BaV(SO$_4$)$_2$ (R$\bar{3}$) was studied in r2SCAN+U, where its field gradient Vzz (Ba) equals 5.81 ×10²¹ V/m², its field gradient's asymmetry (Ba) equals 0.00, its quadrupole coupling size (Ba) equals 33.1 MHz, its highest NQR line (Ba) equals 16.6 MHz, its field gradient Vzz (V) equals -0.60 ×10²¹ V/m² and its field gradient's asymmetry (V) equals 0.00.
Cs3AsO3 (P213) was studied in r2SCAN+rVV10, where its field gradient Vzz (As) equals -20.8 ×10²¹ V/m², its field gradient's asymmetry (As) equals 0.00, its quadrupole coupling size (As) equals 157 MHz, its highest NQR line (As) equals 78.3 MHz, its field gradient Vzz (O) equals 9.36 ×10²¹ V/m² and its field gradient's asymmetry (O) equals 0.10.
ScRuH (Pmma) was studied in DFT (r2SCAN), where its field gradient Vzz (Sc) equals 0.53 ×10²¹ V/m², its field gradient's asymmetry (Sc) equals 0.57, its quadrupole coupling size (Sc) equals 2.81 MHz, its highest NQR line (Sc) equals 0.582 MHz, its field gradient Vzz (Ru) equals -1.88 ×10²¹ V/m² and its field gradient's asymmetry (Ru) equals 0.67.
MoCr$_2$B$_4$ (Immm) was studied in DFT (r2SCAN), where its field gradient Vzz (Mo) equals 6.14 ×10²¹ V/m², its field gradient's asymmetry (Mo) equals 0.35, its quadrupole coupling size (Mo) equals 3.27 MHz, its highest NQR line (Mo) equals 0.958 MHz, its field gradient Vzz (Cr) equals 2.03 ×10²¹ V/m² and its field gradient's asymmetry (Cr) equals 0.10.
Mg4In7Al (P-3m1) was studied in DFT (r2SCAN), where its field gradient Vzz (Al) equals -1.59 ×10²¹ V/m², its field gradient's asymmetry (Al) equals 0.00, its quadrupole coupling size (Al) equals 5.64 MHz and its highest NQR line (Al) equals 1.69 MHz.
Cs$_2$Pu$_3$O$_8$(SeO$_3$)$_2$ (P$\bar{1}$) was studied in r2SCAN+U, where its field gradient Vzz (Cs) equals -8.99 ×10²¹ V/m², its field gradient's asymmetry (Cs) equals 0.41, its quadrupole coupling size (Cs) equals 0.745 MHz, its highest NQR line (Cs) equals 0.157 MHz, its field gradient Vzz (Se) equals -34.7 ×10²¹ V/m² and its field gradient's asymmetry (Se) equals 0.06.
Within DFT (r2SCAN), tetragonal LaFeAsO is found to have a field gradient Vzz (As) of -2.47 ×10²¹ V/m², a field gradient's asymmetry (As) of 0.22, a quadrupole coupling size (As) of 18.6 MHz, a highest NQR line (As) of 9.36 MHz, a field gradient Vzz (O) of 0.96 ×10²¹ V/m² and a field gradient's asymmetry (O) of 0.57.
K$_2$TaO$_3$F (I4mm) was studied in DFT (r2SCAN), where its field gradient Vzz (Ta) equals 15.7 ×10²¹ V/m², its field gradient's asymmetry (Ta) equals 0.00, its quadrupole coupling size (Ta) equals 1202 MHz, its highest NQR line (Ta) equals 258 MHz, its field gradient Vzz (F) equals 3.92 ×10²¹ V/m² and its field gradient's asymmetry (F) equals 0.00.
Ti2Cr3Si (P63/mmc) was studied in DFT (r2SCAN), where its field gradient Vzz (Ti) equals -1.50 ×10²¹ V/m², its field gradient's asymmetry (Ti) equals 0.00, its quadrupole coupling size (Ti) equals 8.97 MHz, its highest NQR line (Ti) equals 1.92 MHz, its field gradient Vzz (Cr) equals -2.76 ×10²¹ V/m² and its field gradient's asymmetry (Cr) equals 0.99.
Within DFT (r2SCAN), Hf$_3$Ti$_3$NiSb$_2$ (P$\bar{6}$2m) is found to have a field gradient Vzz (Hf) of 10.2 ×10²¹ V/m², a field gradient's asymmetry (Hf) of 0.58, a quadrupole coupling size (Hf) of 828 MHz, a highest NQR line (Hf) of 171 MHz, a field gradient Vzz (Ti) of 3.49 ×10²¹ V/m² and a field gradient's asymmetry (Ti) of 0.82.
Within DFT (r2SCAN), KNaGdTaO5 (P4/nmm) is found to have a field gradient Vzz (K) of 2.17 ×10²¹ V/m², a field gradient's asymmetry (K) of 0.00, a quadrupole coupling size (K) of 3.16 MHz, a highest NQR line (K) of 1.58 MHz, a field gradient Vzz (Na) of 0.74 ×10²¹ V/m² and a field gradient's asymmetry (Na) of 0.00.
Within r2SCAN+rVV10, Cs$_2$CeTm$_2$S$_6$ (C2/m) is found to have a field gradient Vzz (Cs) of -13.8 ×10²¹ V/m², a field gradient's asymmetry (Cs) of 0.01, a quadrupole coupling size (Cs) of 1.15 MHz, a highest NQR line (Cs) of 0.246 MHz, a field gradient Vzz (Ce) of 7.87 ×10²¹ V/m² and a field gradient's asymmetry (Ce) of 0.00.
Within DFT (r2SCAN), Ti$_{12}$Sb$_3$Te (Pmmm) is found to have a field gradient Vzz (Te) of -0.79 ×10²¹ V/m² and a field gradient's asymmetry (Te) of 0.15.
Ruddlesden–Popper NaPrTiO$_4$ was studied in DFT (r2SCAN), where its field gradient Vzz (Na) equals -0.46 ×10²¹ V/m², its field gradient's asymmetry (Na) equals 0.00, its quadrupole coupling size (Na) equals 1.15 MHz, its highest NQR line (Na) equals 0.577 MHz, its field gradient Vzz (Ti) equals 2.44 ×10²¹ V/m² and its field gradient's asymmetry (Ti) equals 0.00.
CsAuBr2Cl6 (P1) was studied in r2SCAN+rVV10, where its field gradient Vzz (Cs) equals 1.92 ×10²¹ V/m², its field gradient's asymmetry (Cs) equals 0.85, its quadrupole coupling size (Cs) equals 0.159 MHz and its highest NQR line (Cs) equals 0.031 MHz.
RbMgMnBr$_5$ (C2/c) was studied in r2SCAN+U+rVV10, where its field gradient Vzz (Rb) equals 3.64 ×10²¹ V/m², its field gradient's asymmetry (Rb) equals 0.38, its quadrupole coupling size (Rb) equals 11.7 MHz, its highest NQR line (Rb) equals 6.01 MHz, its field gradient Vzz (Mg) equals -1.26 ×10²¹ V/m² and its field gradient's asymmetry (Mg) equals 0.65.
BaNiS$_2$ (Cmcm) was studied in DFT (r2SCAN), where its field gradient Vzz (Ba) equals -10.0 ×10²¹ V/m², its field gradient's asymmetry (Ba) equals 0.70, its quadrupole coupling size (Ba) equals 57.2 MHz, its highest NQR line (Ba) equals 30.8 MHz, its field gradient Vzz (Ni) equals -14.8 ×10²¹ V/m² and its field gradient's asymmetry (Ni) equals 0.23.
Sr3(BO3)2 (C2/m) was studied in DFT (r2SCAN), where its field gradient Vzz (B) equals 2.68 ×10²¹ V/m², its field gradient's asymmetry (B) equals 0.12, its quadrupole coupling size (B) equals 2.63 MHz and its highest NQR line (B) equals 1.32 MHz.
Within DFT (r2SCAN), Mg$_2$CrRh$_3$ (Cmmm) is found to have a field gradient Vzz (Cr) of -0.53 ×10²¹ V/m², a field gradient's asymmetry (Cr) of 0.65, a quadrupole coupling size (Cr) of 1.93 MHz and a highest NQR line (Cr) of 1.03 MHz.
Ca4RhGa (C2/c) was studied in DFT (r2SCAN), where its field gradient Vzz (Rh) equals -12.6 ×10²¹ V/m², its field gradient's asymmetry (Rh) equals 0.02, its field gradient Vzz (Ga) equals 6.48 ×10²¹ V/m², its field gradient's asymmetry (Ga) equals 0.72, its quadrupole coupling size (Ga) equals 26.8 MHz and its highest NQR line (Ga) equals 14.5 MHz.
Within DFT (r2SCAN), Ca2GaTaO6 (C2/m) is found to have a field gradient Vzz (Ca) of -2.52 ×10²¹ V/m², a field gradient's asymmetry (Ca) of 0.43, a quadrupole coupling size (Ca) of 2.48 MHz, a highest NQR line (Ca) of 0.522 MHz, a field gradient Vzz (Ga) of 0.92 ×10²¹ V/m² and a field gradient's asymmetry (Ga) of 0.98.
SrCa2N (R-3m) was studied in r2SCAN+rVV10, where its field gradient Vzz (Sr) equals -9.15 ×10²¹ V/m², its field gradient's asymmetry (Sr) equals 0.00, its quadrupole coupling size (Sr) equals 67.5 MHz, its highest NQR line (Sr) equals 11.2 MHz, its field gradient Vzz (Ca) equals 1.11 ×10²¹ V/m² and its field gradient's asymmetry (Ca) equals 0.00.
Within r2SCAN+rVV10, ZnSn$_2$Br$_6$ (C2/c) is found to have a field gradient Vzz (Zn) of -1.41 ×10²¹ V/m², a field gradient's asymmetry (Zn) of 0.54, a quadrupole coupling size (Zn) of 4.15 MHz, a highest NQR line (Zn) of 1.18 MHz, a field gradient Vzz (Sn) of -8.80 ×10²¹ V/m² and a field gradient's asymmetry (Sn) of 0.15.
Within DFT (r2SCAN), La$_2$Ni$_4$GaP$_3$ (P$\bar{4}$m2) is found to have a field gradient Vzz (La) of -5.72 ×10²¹ V/m², a field gradient's asymmetry (La) of 0.60, a quadrupole coupling size (La) of 28.5 MHz, a highest NQR line (La) of 5.88 MHz, a field gradient Vzz (Ga) of -9.91 ×10²¹ V/m² and a field gradient's asymmetry (Ga) of 0.00.